DFT results

When rhombohedral Li2Lu2Y4N7 in R-3m (spin-orbit: if heavy) is calculated with the bands' velocities (r2SCAN, with PBEsol's spin-orbit correction), the plasma energy in r2SCAN, with any correction for spin-orbit coupling is 1.73 eV.
When rhombohedral Lu2TlC in R-3m (spin-orbit: if heavy) is calculated with the bands' velocities (r2SCAN, with PBEsol's spin-orbit correction), the plasma energy in r2SCAN, with any correction for spin-orbit coupling is 2.95 eV.
When Th2CF2 in P-3m1 (spin-orbit: if heavy) is calculated with the bands' velocities (r2SCAN, with PBEsol's spin-orbit correction), the plasma energy in r2SCAN, with any correction for spin-orbit coupling is 3.36 eV.
We ran the bands' velocities (r2SCAN, with PBEsol's spin-orbit correction) on hexagonal Ir3Sn2Ge in P-62m (spin-orbit: if heavy) and found that its plasma energy in r2SCAN, with any correction for spin-orbit coupling is 5.54 eV.
When orthorhombic ReTcB4 in Pmma is calculated with the bands' velocities (r2SCAN, with PBEsol's spin-orbit correction), the plasma energy in r2SCAN, with any correction for spin-orbit coupling is 5.61 eV.
We ran the bands' velocities (r2SCAN, with PBEsol's spin-orbit correction) on tetragonal Sc2TaPt9 in P4/mmm and found that its plasma energy in r2SCAN, with any correction for spin-orbit coupling is 2.68 eV.
We ran the bands' velocities (r2SCAN, with PBEsol's spin-orbit correction) on Hf3GaN in Cmcm (spin-orbit: if heavy) and found that its plasma energy in r2SCAN, with any correction for spin-orbit coupling is 4.02 eV.
We ran the bands' velocities (r2SCAN, with PBEsol's spin-orbit correction) on rhombohedral OsIr3Al4 in R-3m and found that its plasma energy in r2SCAN, with any correction for spin-orbit coupling is 5.36 eV.
When TiSiTe in I4/mmm is calculated with the bands' velocities (r2SCAN, with PBEsol's spin-orbit correction), the plasma energy in r2SCAN, with any correction for spin-orbit coupling is 2.76 eV.
When Sc3SbTe2 in Cmcm (spin-orbit: if heavy) is calculated with the bands' velocities (r2SCAN, with PBEsol's spin-orbit correction), the plasma energy in r2SCAN, with any correction for spin-orbit coupling is 3.17 eV.
We ran the bands' velocities (r2SCAN, with PBEsol's spin-orbit correction) on hexagonal WP in P6_3/mmc and found that its plasma energy in r2SCAN, with any correction for spin-orbit coupling is 5.95 eV.
When cubic TaWMo2 in Fm-3m (spin-orbit: if heavy) is calculated with the bands' velocities (r2SCAN, with PBEsol's spin-orbit correction), the plasma energy in r2SCAN, with any correction for spin-orbit coupling is 6.90 eV.
We ran the bands' velocities (r2SCAN, with PBEsol's spin-orbit correction) on orthorhombic HfNbMoGa2 in Cmmm (spin-orbit: if heavy) and found that its plasma energy in r2SCAN, with any correction for spin-orbit coupling is 3.39 eV.
When tetragonal CsZn2Bi2 in I4/mmm (spin-orbit: if heavy) is calculated with the bands' velocities (r2SCAN, with PBEsol's spin-orbit correction), the plasma energy in r2SCAN, with any correction for spin-orbit coupling is 3.31 eV.
When K2WMo2ReO12 in R-3m (spin-orbit: if heavy) is calculated with the bands' velocities (r2SCAN, with PBEsol's spin-orbit correction), the plasma energy in r2SCAN, with any correction for spin-orbit coupling is 3.49 eV.
We ran the bands' velocities (r2SCAN, with PBEsol's spin-orbit correction) on Lu2Th3Sn3B in P63/mcm (spin-orbit: if heavy) and found that its plasma energy in r2SCAN, with any correction for spin-orbit coupling is 1.98 eV.
We ran the bands' velocities (r2SCAN, with PBEsol's spin-orbit correction) on hexagonal Hf4SiB7 in P-6m2 (spin-orbit: if heavy) and found that its plasma energy in r2SCAN, with any correction for spin-orbit coupling is 6.03 eV.
We ran the bands' velocities (r2SCAN, with PBEsol's spin-orbit correction) on orthorhombic ScTe2 in Immm (spin-orbit: if heavy) and found that its plasma energy in r2SCAN, with any correction for spin-orbit coupling is 3.71 eV.
When tetragonal Th2Bi3Te in P4mm (spin-orbit: if heavy) is calculated with the bands' velocities (r2SCAN, with PBEsol's spin-orbit correction), the plasma energy in r2SCAN, with any correction for spin-orbit coupling is 4.03 eV.
We ran the bands' velocities (r2SCAN, with PBEsol's spin-orbit correction) on orthorhombic CaIrAl in Pnma (spin-orbit: if heavy) and found that its plasma energy in r2SCAN, with any correction for spin-orbit coupling is 3.73 eV.
We ran the bands' velocities (r2SCAN, with PBEsol's spin-orbit correction) on trigonal Pt7Te2Se6 in P-3m1 (spin-orbit: if heavy) and found that its plasma energy in r2SCAN, with any correction for spin-orbit coupling is 3.79 eV.
We ran the bands' velocities (r2SCAN, with PBEsol's spin-orbit correction) on rhombohedral PtSe in R-3m (spin-orbit: if heavy) and found that its plasma energy in r2SCAN, with any correction for spin-orbit coupling is 5.08 eV.
When monoclinic Ni2PdSn4 in C2/m (spin-orbit: if heavy) is calculated with the bands' velocities (r2SCAN, with PBEsol's spin-orbit correction), the plasma energy in r2SCAN, with any correction for spin-orbit coupling is 4.63 eV.
When HfTiOs2 in Fm-3m (spin-orbit: if heavy) is calculated with the bands' velocities (r2SCAN, with PBEsol's spin-orbit correction), the plasma energy in r2SCAN, with any correction for spin-orbit coupling is 2.89 eV.
When orthorhombic ZrTaB4 in Immm is calculated with the bands' velocities (r2SCAN, with PBEsol's spin-orbit correction), the plasma energy in r2SCAN, with any correction for spin-orbit coupling is 7.12 eV.
We ran the bands' velocities (r2SCAN, with PBEsol's spin-orbit correction) on hexagonal ScTiTaMoC4 in P6_3mc (spin-orbit: if heavy) and found that its plasma energy in r2SCAN, with any correction for spin-orbit coupling is 1.66 eV.
When rhombohedral HfTi4InGaC3 in R3m (spin-orbit: if heavy) is calculated with the bands' velocities (r2SCAN, with PBEsol's spin-orbit correction), the plasma energy in r2SCAN, with any correction for spin-orbit coupling is 3.42 eV.
We ran the bands' velocities (r2SCAN, with PBEsol's spin-orbit correction) on orthorhombic Zr4Mo3Re3Tc2 in Amm2 and found that its plasma energy in r2SCAN, with any correction for spin-orbit coupling is 3.31 eV.
We ran the bands' velocities (r2SCAN, with PBEsol's spin-orbit correction) on cubic IrSi2 in Fm-3m and found that its plasma energy in r2SCAN, with any correction for spin-orbit coupling is 6.25 eV.
When trigonal K7Sr2Te3 in P-3m1 (spin-orbit: if heavy) is calculated with the bands' velocities (r2SCAN, with PBEsol's spin-orbit correction), the plasma energy in r2SCAN, with any correction for spin-orbit coupling is 2.53 eV.
When hexagonal Mg2TaN2 in P6_3/mmc (spin-orbit: if heavy) is calculated with the bands' velocities (r2SCAN, with PBEsol's spin-orbit correction), the plasma energy in r2SCAN, with any correction for spin-orbit coupling is 4.29 eV.
When HfTaSb in Pnma (spin-orbit: if heavy) is calculated with the bands' velocities (r2SCAN, with PBEsol's spin-orbit correction), the plasma energy in r2SCAN, with any correction for spin-orbit coupling is 2.49 eV.